First-principles data

MACE-MPA-0 (machine-learned potential) gives LuAlTa2O8 (space group P2/m) a G_VRH of 96.95 GPa, a Young's modulus (Voigt–Reuss–Hill average) of 249.9 GPa, a ν_VRH of 0.289, a polycrystalline longitudinal sound velocity of 6.315 km/s, a transverse sound velocity vt of the polycrystalline aggregate of 3.442 km/s and a Debye temperature derived from elastic moduli of 503.5 K.
EAM (force field) predicts that Cu3PtNi2 (space group P3m1) has a G_VRH of 54.93 GPa, a Young's modulus (Voigt–Reuss–Hill average) of 146.5 GPa, an elastic stiffness c11 of 244.8 GPa, an elastic stiffness c12 of 114.0 GPa, an elastic stiffness c13 of 86.57 GPa and an elastic stiffness c33 of 258.0 GPa.
PET-OMAD-S (machine-learned potential) predicts that ZrSSe (space group Pnma) has a G_VRH of 36.84 GPa, a Young's modulus (Voigt–Reuss–Hill average) of 95.52 GPa, a ν_VRH of 0.296, a polycrystalline longitudinal sound velocity of 4.862 km/s, a transverse sound velocity vt of the polycrystalline aggregate of 2.615 km/s and a Debye temperature derived from elastic moduli of 316.2 K.
SevenNet-l3i5 (machine-learned potential) predicts that CaZrPt2 (space group P4/mmm) has a G_VRH of 32.61 GPa, a Young's modulus (Voigt–Reuss–Hill average) of 88.46 GPa, an elastic stiffness c11 of 149.9 GPa, an elastic stiffness c12 of 84.10 GPa, an elastic stiffness c13 of 73.84 GPa and an elastic stiffness c33 of 161.1 GPa.
DFT (PBEsol) gives Li4OBrI (space group I4mm) a G_VRH of 18.82 GPa, a Young's modulus (Voigt–Reuss–Hill average) of 46.14 GPa, an elastic stiffness c11 of 68.34 GPa, an elastic stiffness c12 of 18.28 GPa and an elastic stiffness c13 of 16.89 GPa.
MACE-MPA-0 (machine-learned potential) predicts that Sc3CoAl3Sn2 (space group P-62m) has a G_VRH of 47.61 GPa, a Young's modulus (Voigt–Reuss–Hill average) of 119.3 GPa, an elastic stiffness c11 of 127.0 GPa, an elastic stiffness c12 of 54.24 GPa, an elastic stiffness c13 of 55.03 GPa and an elastic stiffness c33 of 144.7 GPa.
PET-OMAD-S (machine-learned potential) predicts that Hg3PI3 (space group Pm) has a G_VRH of 5.82 GPa, a Young's modulus (Voigt–Reuss–Hill average) of 15.65 GPa, a ν_VRH of 0.344, a polycrystalline longitudinal sound velocity of 1.897 km/s, a transverse sound velocity vt of the polycrystalline aggregate of 0.925 km/s and a Debye temperature derived from elastic moduli of 94.28 K.
DFT (PBEsol) gives InAl3As3Bi (space group P3m1) a G_VRH of 27.33 GPa, a Young's modulus (Voigt–Reuss–Hill average) of 70.85 GPa, an elastic stiffness c11 of 96.18 GPa, an elastic stiffness c12 of 44.18 GPa, an elastic stiffness c13 of 31.10 GPa and an elastic stiffness c33 of 116.9 GPa.
MACE-MPA-0 (machine-learned potential) gives ScAuOSe (space group Cmme) a G_VRH of 32.77 GPa, a Young's modulus (Voigt–Reuss–Hill average) of 84.92 GPa, a ν_VRH of 0.296, a polycrystalline longitudinal sound velocity of 3.747 km/s, a transverse sound velocity vt of the polycrystalline aggregate of 2.019 km/s and a Debye temperature derived from elastic moduli of 259.0 K.
PET-MAD-S 1.6+D3(BJ) (machine-learned potential) gives ordered Ba0.5Sr0.25Ca0.25Se (space group P2/m) a G_VRH of 28.81 GPa, a Young's modulus (Voigt–Reuss–Hill average) of 71.25 GPa, a ν_VRH of 0.237, a polycrystalline longitudinal sound velocity of 4.218 km/s, a transverse sound velocity vt of the polycrystalline aggregate of 2.477 km/s and a Debye temperature derived from elastic moduli of 258.2 K.
PET-OMat-S (machine-learned potential) predicts that TiTaCN (space group P31m) has a G_VRH of 111.0 GPa, a Young's modulus (Voigt–Reuss–Hill average) of 286.3 GPa, an elastic stiffness c11 of 348.1 GPa, an elastic stiffness c12 of 182.8 GPa, an elastic stiffness c13 of 113.8 GPa and an elastic stiffness c33 of 529.7 GPa.
PET-OMat-S (machine-learned potential) predicts that HfNiSi4 (space group R-3m) has a G_VRH of 64.39 GPa, a Young's modulus (Voigt–Reuss–Hill average) of 166.2 GPa, an elastic stiffness c11 of 203.2 GPa, an elastic stiffness c12 of 106.4 GPa, an elastic stiffness c13 of 71.05 GPa and an elastic stiffness c33 of 292.8 GPa.